Computed values

Compound	Case	Theory	Remark	Result
bare TiN(100)	diethyl sulfide adsorbed, 1.16 nm² cell	transition-state theory on optB88-vdW//r2SCAN+rVV10	not checked against measurements	Arrhenius activation energy of molecular desorption (250 °C) 0.96 eV; log10 of the rate constant of molecular desorption in s⁻¹ (150 °C) 5.3; log10 of the rate constant of molecular desorption in s⁻¹ (250 °C) 7.5; log10 of the rate constant of molecular desorption in s⁻¹ (350 °C) 9.0; log10 of the rate constant of molecular desorption in s⁻¹ (450 °C) 10.0
dried amorphous SiO2 surface exposing strained Si sites (free OH density 1.4 nm⁻²)	HfCl4 adsorbed on a full inhibitor layer of aniline (bound by aniline → C6H6N* + H*; 1.4 per nm²), 1.45 nm² periodic slab model	transition-state theory on optB88-vdW//r2SCAN+rVV10	not checked against measurements; one patch of a glass that a learned potential made; the slab has a lower form; with estimated vibrations	Arrhenius activation energy of molecular desorption (250 °C) 1.19 eV; log10 of the rate constant of molecular desorption in s⁻¹ (150 °C) 3.9; log10 of the rate constant of molecular desorption in s⁻¹ (250 °C) 6.6; log10 of the rate constant of molecular desorption in s⁻¹ (350 °C) 8.4
bare W(110)	(dimethylamino)dimethyl(octyl)silane adsorbed, 1.48 nm² cell	transition-state theory on r2SCAN+rVV10	crowded by its periodic images	Arrhenius activation energy of molecular desorption (250 °C) 2.29 eV; log10 of the prefactor of molecular desorption in s⁻¹ (250 °C) 21.6; log10 of the rate constant of molecular desorption in s⁻¹ (150 °C) -5.8; log10 of the rate constant of molecular desorption in s⁻¹ (250 °C) -0.5; log10 of the rate constant of molecular desorption in s⁻¹ (350 °C) 3.0; log10 of the rate constant of molecular desorption in s⁻¹ (450 °C) 5.5
amorphous TiO2 with 4.1 OH per nm²	bis(ethylcyclopentadienyl)ruthenium adsorbed on a full inhibitor layer of acetylacetone (enol) (bound by Hacac + OH* → C5H7O2* + H2O; 2.0 per nm²), 1.46 nm² cell	transition-state theory on optB88-vdW//r2SCAN+rVV10	not checked against measurements; one patch of a glass that a learned potential made; with estimated vibrations	Arrhenius activation energy of molecular desorption (250 °C) 1.31 eV; log10 of the rate constant of molecular desorption in s⁻¹ (150 °C) 2.6; log10 of the rate constant of molecular desorption in s⁻¹ (250 °C) 5.6; log10 of the rate constant of molecular desorption in s⁻¹ (350 °C) 7.6
amorphous Al2O3 with 7.2 OH per nm²	tetrakis(tert-butoxo)hafnium adsorbed, 2.22 nm² cell	transition-state theory on optB88-vdW//r2SCAN+rVV10	not checked against measurements; includes a surface proton's move; one patch of a glass that a learned potential made; the slab has a lower form	Arrhenius activation energy of molecular desorption (250 °C) 2.19 eV; log10 of the rate constant of molecular desorption in s⁻¹ (150 °C) -1.2; log10 of the rate constant of molecular desorption in s⁻¹ (250 °C) 3.8; log10 of the rate constant of molecular desorption in s⁻¹ (350 °C) 7.2; log10 of the rate constant of molecular desorption in s⁻¹ (450 °C) 9.6
amorphous HfO2 with 6.7 OH per 100 Å² of surface	tetrakis(dimethylamido)hafnium adsorbed on a full inhibitor layer of butanethiol (bound by BuSH + OH* → C4H9S* + H2O; 3.3 per nm²), 1.19 nm² periodic slab model	transition-state theory on optB88-vdW//r2SCAN+rVV10	not checked against measurements; one patch of a glass that a learned potential made; with estimated vibrations	Arrhenius activation energy of molecular desorption (250 °C) 1.02 eV; log10 of the rate constant of molecular desorption in s⁻¹ (150 °C) 6.9; log10 of the rate constant of molecular desorption in s⁻¹ (250 °C) 9.2; log10 of the rate constant of molecular desorption in s⁻¹ (350 °C) 10.8
0.50 ML O/Mo(110) in the (2×1) phase (3-fold hollow sites)	tricarbonyl(2,3-dimethylbutadiene)ruthenium adsorbed, 1.12 nm² periodic slab model	transition-state theory on rev-vdW-DF2//r2SCAN+rVV10	not checked against measurements; includes a rearrangement of the surface	Arrhenius activation energy of molecular desorption (250 °C) 1.95 eV; log10 of the rate constant of molecular desorption in s⁻¹ (150 °C) -2.1; log10 of the rate constant of molecular desorption in s⁻¹ (250 °C) 2.4; log10 of the rate constant of molecular desorption in s⁻¹ (350 °C) 5.4; log10 of the rate constant of molecular desorption in s⁻¹ (450 °C) 7.5
bare Pt(111) surface	tricarbonyl(trimethylenemethane)ruthenium adsorbed on a full inhibitor layer of ethanol (bound by EtOH → C2H5O* + ½ H2; 4.2 per nm²), less one molecule per cell,, 1.67 nm² periodic slab model	transition-state theory on optB88-vdW//r2SCAN+rVV10	not checked against measurements; with estimated vibrations	Arrhenius activation energy of molecular desorption (250 °C) 0.68 eV; log10 of the rate constant of molecular desorption in s⁻¹ (150 °C) 9.4; log10 of the rate constant of molecular desorption in s⁻¹ (250 °C) 11.0; log10 of the rate constant of molecular desorption in s⁻¹ (350 °C) 12.0
clean C54-TiSi2(001)	HfCl4 adsorbed, 1.57 nm² periodic slab model	transition-state theory on optB88-vdW//r2SCAN+rVV10	not checked against measurements; the slab has a lower form	Arrhenius activation energy of molecular desorption (250 °C) 3.19 eV; log10 of the rate constant of molecular desorption in s⁻¹ (150 °C) -19.9; log10 of the rate constant of molecular desorption in s⁻¹ (250 °C) -12.6; log10 of the rate constant of molecular desorption in s⁻¹ (350 °C) -7.7; log10 of the rate constant of molecular desorption in s⁻¹ (450 °C) -4.2
bare Cu(111) surface	TiBr4 adsorbed, 0.88 nm² periodic slab model	transition-state theory on r2SCAN+rVV10	-	Arrhenius activation energy of molecular desorption (250 °C) 1.86 eV; log10 of the prefactor of molecular desorption in s⁻¹ (250 °C) 16.9; log10 of the rate constant of molecular desorption in s⁻¹ (150 °C) -5.3; log10 of the rate constant of molecular desorption in s⁻¹ (250 °C) -1.0; log10 of the rate constant of molecular desorption in s⁻¹ (350 °C) 1.8; log10 of the rate constant of molecular desorption in s⁻¹ (450 °C) 3.9
a-Si3N4 with 4.3 NH2/nm² and 4.3 NH/nm²	tris(acetylacetonato)ruthenium adsorbed on a full inhibitor layer of acetic acid (bound by AcOH + NH2* → C2H3O2* + NH3; 4.3 per nm²), less one molecule per cell,, 1.16 nm² periodic slab model	transition-state theory on optB88-vdW//r2SCAN+rVV10	not checked against measurements; one patch of a glass that a learned potential made; the slab has a lower form; with estimated vibrations	Arrhenius activation energy of molecular desorption (250 °C) 1.44 eV; log10 of the rate constant of molecular desorption in s⁻¹ (150 °C) 2.1; log10 of the rate constant of molecular desorption in s⁻¹ (250 °C) 5.4; log10 of the rate constant of molecular desorption in s⁻¹ (350 °C) 7.6
amorphous Ta2O5 with 4.7 OH per 100 Å² of surface	tricarbonyl(trimethylenemethane)ruthenium adsorbed on a full inhibitor layer of butanethiol (bound by BuSH + OH* → C4H9S* + H2O; 3.1 per nm²), 1.27 nm² periodic slab model	transition-state theory on optB88-vdW//r2SCAN+rVV10	not checked against measurements; one patch of a glass that a learned potential made; the slab has a lower form; with estimated vibrations	Arrhenius activation energy of molecular desorption (250 °C) 0.74 eV; log10 of the rate constant of molecular desorption in s⁻¹ (150 °C) 8.7; log10 of the rate constant of molecular desorption in s⁻¹ (250 °C) 10.5; log10 of the rate constant of molecular desorption in s⁻¹ (350 °C) 11.6